Computed values

Formula	Theory	Remark	Barrier to pass through the sheet from its physisorption well [eV]
one He atom on free-standing monolayer 1H-MoS2 with a hole of one ring (three Mo and three S columns)	HSE06-D3(BJ) on r²SCAN+rVV10 geometries	r2SCAN+rVV10 missed its lab check on the few such cases measured; the empty sheet may be in a higher spin state; partly strain, at r2SCAN+rVV10's lattice constant; this method shows no barrier at that structure	-0.012